Calculations on a polar o-phase (Pca21) Hf0.5Zr0.5O2 (011) film with 8 layers of metal ions and vacuum on both sides (polar axis c, Hf and Zr in alternate planes, 1×2 cell, with 3 × (OH⁻ added on the positive face and H⁺ added on the negative face) per 75 Å² cell) with r2SCAN+rVV10 (remark: not checked against measurements; it may have no barrier to the lower form; only metastable) yield a mean cation Bader charge QB in cation layer 8 from the positively polarised surface of 2.61 e.